Calculated properties

SCAN+rVV10 gives Ba5CaAs6 in Amm2 (remark: doubtful: it includes the strain energy of another functional's geometry) an energy of mixing from CaAs and BaAs in the P-62m structure of 13.52 meV/atom.